GAM gives Pb₃Nb₂SnO₉ (lead niobium tin oxide) [P3̄m1, No. 164] an atomic volume of 14 Å3/atom.

DFT (PBEsol) gives AlBiO₃ (aluminum bismuth oxide) [C2/m, No. 12] (biaxial ε∥ = +1%, (001) plane) a me* of 0.76 m_0.

r2SCAN meta-GGA predicts that Mg₂STe [Cm, No. 8] has a theoretical band gap of 2.1 eV.

DFT (PBEsol) predicts that KNbS₃ (potassium niobium sulfide) [Amm2, No. 38] (-1.2% [001] uniaxial strain) (remark: doubtful: the k-mesh, or the interpolation on it, may be too coarse) has a minimum distance from Nb to its nearest neighbors of 2.235 angstrom.

mBEEF gives FeNiF₆ (iron nickel fluoride) [R3̄, No. 148] (external pressure of 8 GPa) a density of states within about 0.2 eV of the Fermi energy of 0.255 states/eV per atom, a DOS spin polarization near EF of 100 % and a maximum atom-resolved spin moment of 4.026 Bohr magnetons.

HSE06 hybrid DFT predicts that SrRh₂SiGe [I4mm, No. 107] has an atomic volume of 18 Å3/atom.

RPA@r2SCAN gives TiCrP (titanium chromium phosphide) [P6̄2m, No. 189] a formation energy per atom of -1.0 eV/atom.

mBEEF predicts that Pd2SnSb [Amm2] has a theoretical band gap of 0.0 eV.

DFT-LDA gives ZnSiPBi [Cc, No. 9] a harmonic average of the effective mass of holes over crystal directions of 0.108 m_0.

r2SCAN meta-GGA predicts that Ga₅N₃PAs [R3m, No. 160] has a formation energy per atom of -0.3 eV/atom.

r2SCAN+D3(BJ) predicts that C₁₈H₁₄O₂Se₂ [P1̄, No. 2] (at the lattice parameters of C₁₈H₁₄O₂S₂) has a mean nearest-neighbour (NN) spacing of 1.173 angstrom and an average Se-site bond length (2 nearest neighbors) of 1.871 angstrom.

HSE06 hybrid DFT predicts that Al₃PAs₂ [I4̄m2, No. 119] (at the lattice parameters of Ga₃PAs₂) has a theoretical band gap of 2.1 eV.

RPA@PBEsol gives Cu₅Ge (copper germanide) [R32, No. 155] (remark: doubtful: it includes the strain energy of another functional's geometry) a formation energy per atom of 0.0 eV/atom.

B3LYP predicts that Mg₂Ge₅ZnO₈ [P4mm, No. 99] (external pressure of 0.5 GPa) has a theoretical band gap of 1.8 eV.

PBEsol+SOC gives InGaSb₂ (indium gallium antimonide) [Cmmm, No. 65] a density of states within about 0.2 eV of the Fermi energy of 0.504 states/eV per atom.

rev-vdW-DF2 predicts that HfSn₂Te₆ (hafnium tin telluride) [C2/m, No. 12] (remark: doubtful) has a density of states within about 0.2 eV of the Fermi energy of 0.619 states/eV per atom.